Calculated properties

Compound  System  Theory  Remark  Most positive thermodynamically stable charge state [e]  Lowest stable charge state [e]
alpha-Si₃N₄  Mnᵢ defect  DD-RSH-CAM  a lower state may be missing; this method missed its lab check  2  -4
α-GeTe  Oᵢ defect  r2SCAN+rVV10 with HSE06 band edges  a further charge may be stable; a lower state may be missing; this method missed its lab check  0.00  -2